Crystal; Symmetry; Case; Theory; Calculated largest energy gap near the Fermi level [eV]; Calculated electronic gap between occupied and empty levels [eV]; Total spin moment per cell [μ_B]; max. atomic spin moment ms [μ_B]; observed
trigonal magnesium orthosilicate; P-3m1, #164; Mn_Si defect, 1 in every 6 substituted; HISS; 4.065; 4.065; 3; 2.590; undoped Mg2SiO4 (forsterite, Pnma): optical gap 7.5 eV (single crystal, onset of absorption, possibly excitonic, band gap may be higher, optical transmission)